First-principles data

Al4In2N3As3 (Cm) by DFT (r2SCAN) -> formation energy -0.59 eV/atom
4H-ZnS (P63mc), started as P63mc by DFT (PBEsol) -> formation energy -0.82 eV/atom; vs measured: ZnS (sphalerite, F-43m): formation enthalpy -204.1 kJ/mol (298.15 K)